[r2SCAN+rVV10] monoclinic HfO2(-111) fluorinated to 18.3 F atoms/nm², surface F atom (bonded to 2 Hf; 0.3 Å below the adsorbate-free surface's top heavy atom; one of 3 alike) beside intact adsorbed Ta(NMe2)5, adsorbed at a surface density of 0.76 × 10¹⁴ per cm² (remark: the surface is metastable, as it has a lower form; a bond of the surface opens): length of the shortest fluorine–hafnium bond = 2.11 Å, d_max(F–Hf) = 2.14 Å